Relaxed structures from a DFT study of interstitial C at the Σ5 (310)[001] symmetric tilt grain boundary in fcc Cu; one C atom per 0.20 nm² of boundary, pulled along its normal at 0 K with the lateral lattice held, 40-site bicrystal 3.6 Å across at its narrowest with boundaries 12 Å apart

They can include metastable forms, forms that only their symmetry keeps from distorting, and reference structures, such as a clean host or a free molecule. Many lattices were held, and may come from another functional. Learned potentials proposed many of the starting structures, and made any amorphous part.

A periodic cell (2 C and 40 Cu atoms), relaxed in RPBE with the lattice held, which leaves a tensile stress of 5.7 GPa along z:
42
Lattice="3.6793 0 0 0 5.8176 0 0 0 25.3791" pbc="T T T"
Cu 0.929 0.91 0.046
Cu 2.768 4.838 0
Cu 0.929 3.223 1.252
Cu 2.769 1.467 1.822
Cu 0.929 5.543 2.388
Cu 2.769 3.814 3.051
Cu 0.929 2.058 3.599
Cu 2.769 0.33 4.235
Cu 0.929 4.409 4.813
Cu 2.769 2.665 5.458
Cu 0.929 0.936 6.048
Cu 2.769 5.022 6.651
Cu 0.929 3.291 7.236
Cu 2.769 1.535 7.894
Cu 0.929 5.632 8.475
Cu 2.769 3.922 9.084
Cu 0.929 2.147 9.616
Cu 2.768 0.41 10.422
Cu 0.929 4.478 10.873
Cu 2.769 2.747 11.386
C 2.769 1.097 12.529
Cu 0.929 0.971 12.687
Cu 2.769 4.899 12.735
Cu 2.769 2.585 13.941
Cu 0.929 4.342 14.51
Cu 2.768 0.265 15.079
Cu 0.929 1.995 15.74
Cu 2.768 3.751 16.288
Cu 0.929 5.478 16.924
Cu 2.768 1.399 17.502
Cu 0.928 3.143 18.147
Cu 2.768 4.872 18.737
Cu 0.929 0.787 19.34
Cu 2.768 2.518 19.925
Cu 0.928 4.274 20.584
Cu 2.768 0.176 21.164
Cu 0.928 1.886 21.772
Cu 2.768 3.661 22.305
Cu 0.929 5.399 23.114
Cu 2.768 1.331 23.561
Cu 0.928 3.061 24.075
C 0.929 4.711 25.219

A periodic cell (2 C and 40 Cu atoms), relaxed in RPBE with the lattice held, which leaves a tensile stress of 7.8 GPa along z:
42
Lattice="3.6793 0 0 0 5.8176 0 0 0 26.0973" pbc="T T T"
Cu 0.926 0.8 0.143
Cu 0.926 3.308 1.268
Cu 2.766 1.539 1.936
Cu 0.927 5.625 2.598
Cu 2.766 3.894 3.189
Cu 0.926 2.164 3.718
Cu 2.766 0.427 4.412
Cu 0.927 4.493 5.001
Cu 2.766 2.759 5.639
Cu 0.927 1.038 6.237
Cu 2.766 5.121 6.859
Cu 0.926 3.388 7.458
Cu 2.766 1.642 8.116
Cu 0.926 5.746 8.707
Cu 2.766 4.033 9.328
Cu 0.926 2.268 9.885
Cu 2.766 0.518 10.678
Cu 0.926 4.601 11.148
Cu 2.765 2.898 11.697
Cu 0.925 1.098 12.714
C 2.765 1.182 12.745
Cu 2.765 5.017 13.193
Cu 2.765 2.501 14.315
Cu 0.925 4.272 14.987
Cu 2.765 0.186 15.651
Cu 0.925 1.917 16.24
Cu 2.765 3.647 16.768
Cu 0.925 5.384 17.463
Cu 2.765 1.319 18.053
Cu 0.925 3.053 18.691
Cu 2.765 4.774 19.288
Cu 0.925 0.691 19.911
Cu 2.765 2.425 20.509
Cu 0.925 4.171 21.168
Cu 2.765 0.067 21.759
Cu 0.925 1.781 22.38
Cu 2.765 3.546 22.935
Cu 0.925 5.296 23.731
Cu 2.765 1.214 24.199
Cu 0.926 2.918 24.747
C 0.926 4.633 25.798
Cu 2.766 4.719 25.778

A periodic cell (2 C and 40 Cu atoms), relaxed in RPBE with the lattice held, which leaves a tensile stress of 9.9 GPa along z:
42
Lattice="3.6793 0 0 0 5.8176 0 0 0 26.8156" pbc="T T T"
Cu 0.923 0.718 0.204
Cu 0.923 3.37 1.282
Cu 2.763 1.596 2.044
Cu 0.923 5.688 2.745
Cu 2.763 3.954 3.315
Cu 0.923 2.236 3.838
Cu 2.763 0.495 4.569
Cu 0.923 4.556 5.168
Cu 2.763 2.826 5.811
Cu 0.923 1.107 6.421
Cu 2.762 5.189 7.058
Cu 0.923 3.456 7.669
Cu 2.762 1.715 8.331
Cu 0.923 0.003 8.937
Cu 2.762 4.104 9.575
Cu 0.923 2.344 10.14
Cu 2.762 0.594 10.944
Cu 0.923 4.672 11.403
Cu 2.762 2.981 12.012
Cu 0.923 1.169 12.937
C 2.763 1.233 13.026
Cu 2.763 5.1 13.613
Cu 2.763 2.445 14.691
Cu 0.923 4.22 15.453
Cu 2.763 0.128 16.154
Cu 0.923 1.862 16.723
Cu 2.763 3.58 17.247
Cu 0.923 5.322 17.977
Cu 2.763 1.26 18.577
Cu 0.923 2.99 19.219
Cu 2.763 4.71 19.829
Cu 0.923 0.628 20.467
Cu 2.763 2.361 21.077
Cu 0.923 4.102 21.739
Cu 2.763 5.814 22.345
Cu 0.923 1.713 22.983
Cu 2.763 3.473 23.548
Cu 0.923 5.223 24.352
Cu 2.763 1.144 24.812
Cu 0.923 2.837 25.419
Cu 2.763 4.65 26.345
C 0.923 4.585 26.434

A periodic cell (2 C and 40 Cu atoms), relaxed in RPBE with the lattice held, which leaves a tensile stress of 11.5 GPa along z:
42
Lattice="3.6793 0 0 0 5.8176 0 0 0 27.5339" pbc="T T T"
Cu 0.924 0.645 0.282
Cu 0.922 3.43 1.293
Cu 2.761 1.651 2.161
Cu 0.921 5.74 2.879
Cu 2.761 4.004 3.448
Cu 0.921 2.291 3.971
Cu 2.761 0.545 4.724
Cu 0.921 4.605 5.333
Cu 2.761 2.875 5.982
Cu 0.922 1.154 6.605
Cu 2.761 5.235 7.252
Cu 0.921 3.501 7.876
Cu 2.761 1.762 8.542
Cu 0.922 0.049 9.162
Cu 2.761 4.145 9.814
Cu 0.921 2.386 10.388
Cu 2.761 0.642 11.213
Cu 0.921 4.711 11.636
Cu 2.761 3.027 12.313
Cu 0.921 1.201 13.191
C 2.761 1.26 13.324
Cu 2.76 5.168 14.045
Cu 2.76 2.387 15.059
Cu 0.921 4.164 15.926
Cu 2.761 0.075 16.644
Cu 0.921 1.811 17.213
Cu 2.761 3.525 17.735
Cu 0.921 5.27 18.489
Cu 2.761 1.21 19.097
Cu 0.921 2.941 19.747
Cu 2.762 4.662 20.369
Cu 0.922 0.581 21.017
Cu 2.762 2.315 21.64
Cu 0.922 4.053 22.306
Cu 2.761 5.766 22.927
Cu 0.922 1.67 23.579
Cu 2.762 3.429 24.152
Cu 0.922 5.174 24.978
Cu 2.762 1.105 25.4
Cu 0.922 2.788 26.079
Cu 2.762 4.615 26.958
C 0.923 4.556 27.088

A periodic cell (2 C and 40 Cu atoms), relaxed in RPBE with the lattice held, which leaves a tensile stress of 11.9 GPa along z:
42
Lattice="3.6793 0 0 0 5.8176 0 0 0 28.2522" pbc="T T T"
Cu 0.932 0.485 0.505
Cu 0.933 3.471 1.296
Cu 2.77 1.651 2.308
Cu 0.931 5.729 3.052
Cu 2.77 3.991 3.599
Cu 0.931 2.281 4.135
Cu 2.771 0.532 4.894
Cu 0.931 4.593 5.501
Cu 2.771 2.862 6.148
Cu 0.931 1.138 6.783
Cu 2.771 5.217 7.435
Cu 0.931 3.484 8.059
Cu 2.771 1.749 8.722
Cu 0.932 0.039 9.35
Cu 2.771 4.123 10.001
Cu 0.931 2.353 10.594
Cu 2.771 0.616 11.479
Cu 0.931 4.687 11.77
Cu 2.771 3.004 12.521
Cu 0.933 1.215 13.448
C 2.772 1.288 13.627
Cu 2.772 5.342 14.633
Cu 2.773 2.347 15.425
Cu 0.931 4.171 16.436
Cu 2.771 0.091 17.181
Cu 0.931 1.83 17.725
Cu 2.771 3.539 18.263
Cu 0.931 5.289 19.023
Cu 2.77 1.228 19.629
Cu 0.931 2.96 20.277
Cu 2.77 4.684 20.912
Cu 0.931 0.605 21.563
Cu 2.77 2.337 22.186
Cu 0.931 4.073 22.85
Cu 2.771 5.784 23.479
Cu 0.931 1.7 24.13
Cu 2.771 3.47 24.722
Cu 0.93 5.207 25.607
Cu 2.77 1.136 25.899
Cu 0.931 2.819 26.651
Cu 2.771 4.609 27.575
C 0.932 4.536 27.755

A periodic cell (2 C and 40 Cu atoms), relaxed in RPBE with the lattice held, which leaves a tensile stress of 11.5 GPa along z:
42
Lattice="3.6793 0 0 0 5.8176 0 0 0 28.6113" pbc="T T T"
Cu 0.935 0.336 0.667
Cu 0.935 3.477 1.349
Cu 2.773 1.58 2.406
Cu 0.933 5.659 3.168
Cu 2.773 3.918 3.675
Cu 0.933 2.212 4.235
Cu 2.773 0.458 4.989
Cu 0.933 4.518 5.589
Cu 2.773 2.79 6.228
Cu 0.933 1.065 6.866
Cu 2.773 5.142 7.515
Cu 0.934 3.411 8.135
Cu 2.773 1.678 8.791
Cu 0.933 5.784 9.414
Cu 2.773 4.044 10.06
Cu 0.934 2.253 10.669
Cu 2.773 0.525 11.631
Cu 0.934 4.602 11.787
Cu 2.774 2.928 12.551
Cu 0.934 1.254 13.612
C 2.774 1.32 13.808
Cu 2.774 5.499 14.983
Cu 2.774 2.345 15.661
Cu 0.933 4.245 16.721
Cu 2.773 0.164 17.484
Cu 0.934 1.906 17.99
Cu 2.773 3.612 18.552
Cu 0.934 5.365 19.304
Cu 2.773 1.304 19.907
Cu 0.934 3.033 20.544
Cu 2.773 4.757 21.182
Cu 0.934 0.679 21.831
Cu 2.773 2.41 22.451
Cu 0.934 4.142 23.108
Cu 2.774 0.035 23.731
Cu 0.934 1.775 24.376
Cu 2.774 3.563 24.984
Cu 0.935 5.292 25.94
Cu 2.774 1.215 26.106
Cu 0.935 2.889 26.868
Cu 2.775 4.574 27.917
C 0.935 4.506 28.112

A periodic cell (2 C and 40 Cu atoms), relaxed in RPBE with the lattice held, which leaves a tensile stress of 8.9 GPa along z:
42
Lattice="3.6793 0 0 0 5.8176 0 0 0 28.4318" pbc="T T T"
Cu 0.93 0.745 0.064
Cu 0.93 3.138 1.203
Cu 2.77 1.32 1.899
Cu 0.93 5.388 2.528
Cu 2.77 3.637 3.144
Cu 0.93 1.892 3.677
Cu 2.77 0.132 4.367
Cu 0.93 4.191 4.958
Cu 2.77 2.433 5.598
Cu 0.93 0.689 6.215
Cu 2.77 4.75 6.842
Cu 0.93 3.008 7.443
Cu 2.769 1.268 8.075
Cu 0.93 5.314 8.682
Cu 2.769 3.514 9.358
Cu 0.93 1.778 10.017
Cu 2.769 0.051 10.428
Cu 0.93 4.061 11.046
Cu 2.767 2.419 12.327
Cu 0.927 2.14 14.352
C 2.766 2.11 14.368
Cu 2.765 0.439 15.502
Cu 2.767 2.97 16.258
Cu 0.928 4.705 17.133
Cu 2.768 0.524 17.964
Cu 0.928 2.262 18.353
Cu 2.768 3.936 18.917
Cu 0.928 5.662 19.689
Cu 2.768 1.6 20.286
Cu 0.929 3.296 20.888
Cu 2.768 4.989 21.506
Cu 0.929 0.884 22.141
Cu 2.768 2.598 22.747
Cu 0.929 4.313 23.406
Cu 2.769 0.188 24.003
Cu 0.929 1.878 24.628
Cu 2.769 3.63 25.194
Cu 0.929 5.334 26.002
Cu 2.769 1.24 26.448
Cu 0.929 2.923 27.006
C 0.93 4.571 28.141
Cu 2.769 4.678 28.059

A periodic cell (40 Cu atoms), relaxed in r2SCAN with the lattice held, which leaves a tensile stress of 1.1 GPa along z:
40
Lattice="3.5824 0 0 0 5.6643 0 0 0 23.312" pbc="T T T"
Cu 0.894 0.895 0.007
Cu 2.685 4.721 0.009
Cu 0.896 3.138 1.158
Cu 2.686 1.407 1.574
Cu 0.895 5.368 2.113
Cu 2.687 3.705 2.721
Cu 0.895 1.961 3.305
Cu 2.686 0.281 3.845
Cu 0.895 4.251 4.409
Cu 2.685 2.548 4.989
Cu 0.894 0.845 5.558
Cu 2.685 4.816 6.113
Cu 0.893 3.113 6.681
Cu 2.684 1.411 7.261
Cu 0.893 5.38 7.826
Cu 2.684 3.701 8.366
Cu 0.892 1.958 8.95
Cu 2.683 0.294 9.557
Cu 0.891 4.255 10.098
Cu 2.683 2.524 10.514
Cu 0.89 0.945 11.666
Cu 2.681 4.771 11.663
Cu 2.681 2.528 12.814
Cu 0.89 4.259 13.23
Cu 2.681 0.298 13.769
Cu 0.89 1.961 14.377
Cu 2.682 3.705 14.961
Cu 0.89 5.385 15.5
Cu 2.682 1.415 16.065
Cu 0.891 3.118 16.645
Cu 2.682 4.821 17.214
Cu 0.891 0.849 17.769
Cu 2.683 2.552 18.337
Cu 0.891 4.255 18.917
Cu 2.683 0.285 19.482
Cu 0.892 1.965 20.022
Cu 2.683 3.708 20.606
Cu 0.892 5.371 21.213
Cu 2.684 1.41 21.754
Cu 0.892 3.141 22.169

A periodic cell (40 Cu atoms), relaxed in r2SCAN with the lattice held, which leaves a tensile stress of 6.1 GPa along z:
40
Lattice="3.5824 0 0 0 5.6643 0 0 0 24.0113" pbc="T T T"
Cu 0.891 0.845 0.008
Cu 2.682 4.677 0.007
Cu 0.893 3.094 1.184
Cu 2.683 1.357 1.64
Cu 0.893 5.332 2.185
Cu 2.684 3.665 2.814
Cu 0.893 1.939 3.403
Cu 2.684 0.257 3.967
Cu 0.893 4.235 4.546
Cu 2.685 2.538 5.143
Cu 0.893 0.842 5.722
Cu 2.684 4.819 6.299
Cu 0.893 3.122 6.88
Cu 2.685 1.425 7.476
Cu 0.893 5.404 8.056
Cu 2.685 3.722 8.618
Cu 0.892 1.995 9.208
Cu 2.684 0.329 9.839
Cu 0.894 4.303 10.383
Cu 2.684 2.569 10.836
Cu 0.894 0.985 12.002
Cu 2.684 4.816 12.015
Cu 2.685 2.564 13.188
Cu 0.894 4.301 13.646
Cu 2.684 0.328 14.192
Cu 0.893 1.995 14.819
Cu 2.684 3.721 15.409
Cu 0.893 5.403 15.973
Cu 2.684 1.426 16.552
Cu 0.893 3.123 17.148
Cu 2.684 4.819 17.728
Cu 0.893 0.843 18.304
Cu 2.684 2.54 18.885
Cu 0.892 4.236 19.481
Cu 2.683 0.259 20.061
Cu 0.893 1.941 20.624
Cu 2.683 3.667 21.214
Cu 0.892 5.333 21.843
Cu 2.683 1.36 22.389
Cu 0.891 3.096 22.843

A periodic cell (40 Cu atoms), relaxed in r2SCAN with the lattice held, which leaves a tensile stress of 10.1 GPa along z:
40
Lattice="3.5824 0 0 0 5.6643 0 0 0 24.7107" pbc="T T T"
Cu 0.897 0.817 0.004
Cu 2.687 4.651 0.02
Cu 0.893 3.069 1.209
Cu 2.685 1.329 1.702
Cu 0.893 5.312 2.252
Cu 2.683 3.64 2.903
Cu 0.892 1.927 3.499
Cu 2.683 0.245 4.085
Cu 0.891 4.227 4.679
Cu 2.682 2.535 5.291
Cu 0.89 0.845 5.885
Cu 2.681 4.825 6.483
Cu 0.89 3.136 7.075
Cu 2.681 1.443 7.686
Cu 0.89 5.425 8.281
Cu 2.681 3.742 8.868
Cu 0.89 2.029 9.464
Cu 2.682 0.358 10.112
Cu 0.891 4.341 10.664
Cu 2.682 2.601 11.158
Cu 0.891 1.021 12.355
Cu 2.685 4.856 12.36
Cu 2.689 2.602 13.563
Cu 0.897 4.344 14.057
Cu 2.691 0.361 14.609
Cu 0.899 2.032 15.257
Cu 2.691 3.745 15.854
Cu 0.9 5.427 16.44
Cu 2.692 1.446 17.034
Cu 0.901 3.138 17.647
Cu 2.692 4.828 18.239
Cu 0.901 0.847 18.837
Cu 2.692 2.537 19.43
Cu 0.901 4.229 20.041
Cu 2.693 0.247 20.636
Cu 0.901 1.93 21.223
Cu 2.692 3.643 21.817
Cu 0.901 5.314 22.467
Cu 2.691 1.332 23.019
Cu 0.9 3.073 23.514

A periodic cell (40 Cu atoms), relaxed in r2SCAN with the lattice held, which leaves a tensile stress of 12.7 GPa along z:
40
Lattice="3.5824 0 0 0 5.6643 0 0 0 25.41" pbc="T T T"
Cu 0.902 0.74 0.066
Cu 0.888 3.167 1.213
Cu 2.681 1.41 1.789
Cu 0.885 5.391 2.421
Cu 2.676 3.71 3.028
Cu 0.884 2.022 3.604
Cu 2.674 0.334 4.236
Cu 0.882 4.309 4.845
Cu 2.673 2.622 5.46
Cu 0.881 0.94 6.064
Cu 2.672 4.922 6.681
Cu 0.881 3.232 7.283
Cu 2.672 1.545 7.911
Cu 0.881 5.531 8.516
Cu 2.673 3.851 9.111
Cu 0.882 2.144 9.726
Cu 2.674 0.463 10.404
Cu 0.885 4.456 10.951
Cu 2.675 2.745 11.461
Cu 0.886 1.092 12.326
Cu 2.684 4.932 12.771
Cu 2.698 2.51 13.92
Cu 0.905 4.265 14.495
Cu 2.7 0.284 15.125
Cu 0.909 1.965 15.734
Cu 2.701 3.653 16.31
Cu 0.911 5.34 16.941
Cu 2.703 1.365 17.55
Cu 0.912 3.052 18.166
Cu 2.704 4.734 18.77
Cu 0.913 0.751 19.387
Cu 2.704 2.441 19.989
Cu 0.913 4.128 20.616
Cu 2.704 0.142 21.221
Cu 0.912 1.822 21.816
Cu 2.703 3.529 22.431
Cu 0.911 5.209 23.11
Cu 2.7 1.216 23.656
Cu 0.91 2.926 24.165
Cu 2.699 4.578 25.029

A periodic cell (40 Cu atoms), relaxed in r2SCAN with the lattice held, which leaves a tensile stress of 15.3 GPa along z:
40
Lattice="3.5824 0 0 0 5.6643 0 0 0 26.1094" pbc="T T T"
Cu 0.905 0.716 0.088
Cu 0.889 3.203 1.236
Cu 2.681 1.447 1.878
Cu 0.887 5.427 2.532
Cu 2.677 3.74 3.139
Cu 0.886 2.059 3.717
Cu 2.676 0.369 4.372
Cu 0.884 4.342 4.994
Cu 2.675 2.655 5.618
Cu 0.883 0.973 6.237
Cu 2.674 4.955 6.871
Cu 0.883 3.264 7.485
Cu 2.675 1.578 8.121
Cu 0.884 5.562 8.743
Cu 2.676 3.88 9.356
Cu 0.886 2.18 9.979
Cu 2.678 0.492 10.667
Cu 0.888 4.485 11.228
Cu 2.679 2.783 11.77
Cu 0.89 1.111 12.546
Cu 2.689 4.954 13.143
Cu 2.703 2.468 14.291
Cu 0.911 4.223 14.934
Cu 2.705 0.244 15.587
Cu 0.914 1.93 16.194
Cu 2.705 3.611 16.772
Cu 0.915 5.302 17.428
Cu 2.707 1.328 18.049
Cu 0.916 3.016 18.674
Cu 2.707 4.698 19.292
Cu 0.916 0.716 19.926
Cu 2.707 2.406 20.54
Cu 0.916 4.092 21.177
Cu 2.706 0.108 21.799
Cu 0.915 1.79 22.411
Cu 2.706 3.49 23.034
Cu 0.914 5.178 23.723
Cu 2.704 1.185 24.284
Cu 0.913 2.887 24.825
Cu 2.703 4.558 25.603

A periodic cell (40 Cu atoms), relaxed in r2SCAN with the lattice held, which leaves a tensile stress of 17.4 GPa along z:
40
Lattice="3.5824 0 0 0 5.6643 0 0 0 26.8088" pbc="T T T"
Cu 0.909 0.735 0.1
Cu 0.886 3.224 1.269
Cu 2.678 1.478 1.972
Cu 0.884 5.453 2.637
Cu 2.674 3.762 3.251
Cu 0.882 2.082 3.835
Cu 2.673 0.389 4.505
Cu 0.881 4.36 5.139
Cu 2.671 2.671 5.776
Cu 0.879 0.985 6.407
Cu 2.67 4.964 7.055
Cu 0.879 3.271 7.68
Cu 2.67 1.583 8.326
Cu 0.879 5.564 8.963
Cu 2.671 3.877 9.593
Cu 0.881 2.18 10.227
Cu 2.673 0.486 10.913
Cu 0.882 4.474 11.495
Cu 2.674 2.775 12.072
Cu 0.884 1.082 12.777
Cu 2.686 4.933 13.505
Cu 2.704 2.45 14.677
Cu 0.912 4.195 15.379
Cu 2.706 0.219 16.045
Cu 0.916 1.91 16.659
Cu 2.707 3.59 17.243
Cu 0.917 5.283 17.913
Cu 2.709 1.311 18.547
Cu 0.919 3.001 19.184
Cu 2.711 4.686 19.816
Cu 0.92 0.707 20.463
Cu 2.712 2.4 21.088
Cu 0.921 4.086 21.734
Cu 2.712 0.106 22.37
Cu 0.921 1.792 23.001
Cu 2.711 3.489 23.634
Cu 0.92 5.183 24.32
Cu 2.71 1.195 24.901
Cu 0.919 2.893 25.477
Cu 2.71 4.585 26.184

A periodic cell (40 Cu atoms), relaxed in r2SCAN with the lattice held, which leaves a tensile stress of 17.7 GPa along z:
40
Lattice="3.5824 0 0 0 5.6643 0 0 0 26.9836" pbc="T T T"
Cu 0.9 0.768 0.092
Cu 0.873 3.165 1.313
Cu 2.666 1.43 2.007
Cu 0.872 5.41 2.671
Cu 2.662 3.719 3.289
Cu 0.871 2.038 3.873
Cu 2.661 0.345 4.545
Cu 0.869 4.316 5.181
Cu 2.661 2.627 5.818
Cu 0.869 0.942 6.452
Cu 2.661 4.921 7.1
Cu 0.87 3.228 7.73
Cu 2.662 1.542 8.377
Cu 0.872 5.523 9.015
Cu 2.665 3.838 9.647
Cu 0.875 2.143 10.284
Cu 2.667 0.448 10.966
Cu 0.878 4.434 11.555
Cu 2.67 2.738 12.144
Cu 0.878 1.037 12.812
Cu 2.686 4.902 13.582
Cu 2.712 2.502 14.802
Cu 0.92 4.236 15.498
Cu 2.714 0.257 16.163
Cu 0.923 1.949 16.781
Cu 2.714 3.629 17.366
Cu 0.924 5.322 18.038
Cu 2.715 1.352 18.674
Cu 0.924 3.042 19.312
Cu 2.715 4.727 19.946
Cu 0.923 0.748 20.595
Cu 2.714 2.441 21.225
Cu 0.922 4.128 21.872
Cu 2.712 0.148 22.509
Cu 0.92 1.833 23.142
Cu 2.71 3.528 23.779
Cu 0.917 5.223 24.46
Cu 2.707 1.238 25.049
Cu 0.915 2.933 25.639
Cu 2.707 4.635 26.306

A periodic cell (40 Cu atoms), relaxed in PBEsol with the lattice held, which leaves a tensile stress of 1.1 GPa along z:
40
Lattice="3.5692 0 0 0 5.6434 0 0 0 23.2259" pbc="T T T"
Cu 0.894 0.879 -0.002
Cu 2.677 4.688 0
Cu 0.891 3.118 1.145
Cu 2.677 1.397 1.556
Cu 0.891 5.341 2.098
Cu 2.676 3.686 2.702
Cu 0.892 1.949 3.285
Cu 2.676 0.276 3.82
Cu 0.892 4.232 4.385
Cu 2.676 2.535 4.962
Cu 0.892 0.839 5.53
Cu 2.676 4.797 6.082
Cu 0.892 3.101 6.648
Cu 2.676 1.405 7.226
Cu 0.892 5.359 7.791
Cu 2.677 3.687 8.327
Cu 0.892 1.95 8.909
Cu 2.677 0.294 9.513
Cu 0.893 4.238 10.056
Cu 2.677 2.518 10.466
Cu 0.894 0.952 11.613
Cu 2.678 4.759 11.611
Cu 2.679 2.518 12.758
Cu 0.894 4.238 13.168
Cu 2.679 0.294 13.711
Cu 0.895 1.951 14.315
Cu 2.679 3.687 14.898
Cu 0.894 5.36 15.433
Cu 2.679 1.405 15.999
Cu 0.895 3.101 16.576
Cu 2.68 4.798 17.143
Cu 0.895 0.84 17.694
Cu 2.679 2.536 18.262
Cu 0.895 4.233 18.838
Cu 2.68 0.278 19.404
Cu 0.895 1.951 19.94
Cu 2.68 3.687 20.521
Cu 0.896 5.344 21.126
Cu 2.679 1.4 21.669
Cu 0.896 3.121 22.079

A periodic cell (40 Cu atoms), relaxed in PBEsol with the lattice held, which leaves a tensile stress of 6.3 GPa along z:
40
Lattice="3.5692 0 0 0 5.6434 0 0 0 23.9227" pbc="T T T"
Cu 0.885 0.834 0.002
Cu 0.885 3.085 1.171
Cu 2.67 1.359 1.62
Cu 0.885 5.316 2.171
Cu 2.67 3.655 2.795
Cu 0.885 1.936 3.384
Cu 2.67 0.261 3.942
Cu 0.885 4.222 4.523
Cu 2.669 2.531 5.116
Cu 0.885 0.841 5.694
Cu 2.669 4.804 6.268
Cu 0.885 3.114 6.847
Cu 2.67 1.422 7.44
Cu 0.885 5.384 8.02
Cu 2.67 3.709 8.578
Cu 0.885 1.989 9.167
Cu 2.669 0.329 9.793
Cu 0.885 4.286 10.342
Cu 2.669 2.56 10.79
Cu 0.885 0.993 11.96
Cu 2.67 4.806 11.962
Cu 2.67 2.557 13.134
Cu 0.885 4.283 13.582
Cu 2.67 0.325 14.132
Cu 0.885 1.986 14.756
Cu 2.67 3.705 15.345
Cu 0.885 5.38 15.904
Cu 2.67 1.418 16.484
Cu 0.885 3.109 17.077
Cu 2.67 4.798 17.656
Cu 0.885 0.836 18.23
Cu 2.67 2.526 18.808
Cu 0.885 4.217 19.402
Cu 2.67 0.256 19.981
Cu 0.885 1.93 20.539
Cu 2.67 3.65 21.129
Cu 0.885 5.311 21.755
Cu 2.67 1.353 22.303
Cu 0.885 3.078 22.75
Cu 2.67 4.647 23.912

A periodic cell (40 Cu atoms), relaxed in PBEsol with the lattice held, which leaves a tensile stress of 10.5 GPa along z:
40
Lattice="3.5692 0 0 0 5.6434 0 0 0 24.6194" pbc="T T T"
Cu 0.884 0.802 0.001
Cu 2.668 4.618 0.005
Cu 0.884 3.052 1.2
Cu 2.668 1.321 1.686
Cu 0.883 5.287 2.241
Cu 2.668 3.622 2.887
Cu 0.883 1.915 3.482
Cu 2.668 0.239 4.064
Cu 0.883 4.205 4.659
Cu 2.668 2.519 5.267
Cu 0.883 0.835 5.859
Cu 2.668 4.801 6.454
Cu 0.883 3.117 7.045
Cu 2.668 1.429 7.654
Cu 0.883 5.396 8.249
Cu 2.668 3.72 8.831
Cu 0.883 2.013 9.424
Cu 2.668 0.347 10.072
Cu 0.884 4.314 10.627
Cu 2.668 2.583 11.113
Cu 0.885 1.016 12.31
Cu 2.669 4.832 12.312
Cu 2.669 2.578 13.509
Cu 0.885 4.31 13.996
Cu 2.67 0.344 14.553
Cu 0.885 2.01 15.197
Cu 2.67 3.717 15.792
Cu 0.885 5.393 16.374
Cu 2.669 1.427 16.969
Cu 0.885 3.114 17.578
Cu 2.67 4.798 18.169
Cu 0.885 0.833 18.764
Cu 2.669 2.517 19.355
Cu 0.885 4.204 19.964
Cu 2.669 0.238 20.559
Cu 0.885 1.915 21.141
Cu 2.669 3.622 21.735
Cu 0.885 5.287 22.381
Cu 2.669 1.321 22.936
Cu 0.885 3.053 23.423

A periodic cell (40 Cu atoms), relaxed in PBEsol with the lattice held, which leaves a tensile stress of 13.8 GPa along z:
40
Lattice="3.5692 0 0 0 5.6434 0 0 0 25.3162" pbc="T T T"
Cu 2.667 4.601 0.013
Cu 0.884 3.035 1.225
Cu 2.669 1.3 1.748
Cu 0.884 5.272 2.308
Cu 2.669 3.601 2.978
Cu 0.884 1.902 3.577
Cu 2.668 0.225 4.181
Cu 0.884 4.193 4.792
Cu 2.669 2.509 5.415
Cu 0.884 0.828 6.02
Cu 2.669 4.796 6.635
Cu 0.884 3.115 7.24
Cu 2.669 1.431 7.863
Cu 0.884 5.399 8.475
Cu 2.668 3.722 9.078
Cu 0.884 2.023 9.676
Cu 2.669 0.352 10.345
Cu 0.883 4.324 10.908
Cu 2.668 2.587 11.431
Cu 0.88 1.02 12.657
Cu 2.666 4.838 12.657
Cu 2.667 2.584 13.882
Cu 0.882 4.322 14.406
Cu 2.667 0.35 14.972
Cu 0.882 2.023 15.636
Cu 2.667 3.72 16.235
Cu 0.883 5.398 16.839
Cu 2.667 1.431 17.45
Cu 0.883 3.116 18.074
Cu 2.667 4.798 18.677
Cu 0.882 0.83 19.294
Cu 2.668 2.511 19.897
Cu 0.883 4.196 20.521
Cu 2.668 0.229 21.132
Cu 0.883 1.908 21.737
Cu 2.668 3.605 22.335
Cu 0.883 5.277 22.999
Cu 2.668 1.306 23.565
Cu 0.883 3.044 24.091
Cu 0.884 0.786 25.312

A periodic cell (40 Cu atoms), relaxed in PBEsol with the lattice held, which leaves a tensile stress of 16.1 GPa along z:
40
Lattice="3.5692 0 0 0 5.6434 0 0 0 26.013" pbc="T T T"
Cu 0.886 0.761 0.033
Cu 0.887 3.124 1.205
Cu 2.671 1.363 1.827
Cu 0.886 5.324 2.463
Cu 2.671 3.633 3.085
Cu 0.887 1.948 3.669
Cu 2.672 0.254 4.314
Cu 0.887 4.206 4.938
Cu 2.672 2.516 5.569
Cu 0.887 0.83 6.183
Cu 2.672 4.786 6.816
Cu 0.887 3.1 7.43
Cu 2.672 1.41 8.061
Cu 0.888 5.361 8.684
Cu 2.672 3.668 9.331
Cu 0.887 1.985 9.915
Cu 2.672 0.292 10.533
Cu 0.887 4.254 11.172
Cu 2.672 2.492 11.799
Cu 2.67 4.873 12.962
Cu 0.885 1.036 13.481
Cu 2.67 2.683 14.313
Cu 0.885 4.38 14.838
Cu 2.67 0.397 15.402
Cu 0.885 2.068 16.092
Cu 2.669 3.759 16.714
Cu 0.886 5.428 17.321
Cu 2.67 1.451 17.945
Cu 0.884 3.127 18.574
Cu 2.67 4.806 19.191
Cu 0.885 0.832 19.822
Cu 2.669 2.509 20.439
Cu 0.885 4.185 21.067
Cu 2.67 0.208 21.691
Cu 0.885 1.878 22.299
Cu 2.67 3.569 22.92
Cu 0.885 5.24 23.61
Cu 2.67 1.258 24.174
Cu 0.886 2.956 24.7
Cu 2.669 4.601 25.536
